Calculated properties

We ran DFT-r2SCAN on the CsCl-type RuAl(110) / about 5 Å of melt-quenched TiN / CsCl-type RuAl(110) junction (the lowest in energy of 3 small samples, listed from the bottom up, close-packed rows parallel) (remark: a learned potential made the glass; the film has reacted with the leads) and found that its net charge per unit area of the bottom RuAl from Bader analysis is -1.3 e/nm², its σ_Bader(TiN) is 2.0 e/nm² and its net Bader charge per area σ_Bader of the upper RuAl is -0.7 e/nm².